| formula | space group | method | average interband ε₂ between 800 and 2500 nm |
|---|---|---|---|
| Zn$_3$Zr$_4$Hf | P4/mmm, no. 123 | r²SCAN | 35 |
| PdY$_4$Te$_2$Se | P2/m, no. 10 | r2SCAN+rVV10 | 19 |